DFT results

We ran r2SCAN+rVV10 on (Li, In)-codoped w-ZnO with Li on 25% and In on 25% of cation sites (unstressed, disorder represented by a single Zn₂₄Li₁₂In₁₂O₄₈ quasirandom cell) and found that its average Born dynamical charge of O transverse to the c axis is -2.01 e and its mean c-axis Born effective charge of O is -2.11 e.

When wurtzite ZnO with Li on 8.33% of the cation sites and Al on 8.33% of the cation sites (stress-free, one quasi-random Zn40Li4Al4O48 cell) is calculated with r2SCAN+rVV10, the average Born dynamical charge of O transverse to the c axis is -2.02 e and the mean c-axis Born effective charge of O is -2.06 e.

When (Na, Ga)-codoped w-ZnO with Na on 4.17% and Ga on 4.17% of cation sites (unstressed, disorder represented by a single Zn₄₄Na₂Ga₂O₄₈ quasirandom cell) is calculated with r2SCAN+rVV10, the average Born dynamical charge of O transverse to the c axis is -2.06 e and the mean c-axis Born effective charge of O is -2.11 e.

When wurtzite AlN in which Ca replaces 2.08% of the cations and O replaces 2.08% of the anions (unstressed, disorder represented by a single Al₄₇CaN₄₇O quasirandom cell) is calculated with r2SCAN+rVV10, the average Born dynamical charge of O transverse to the c axis is -2.18 e and the mean c-axis Born effective charge of O is -2.45 e.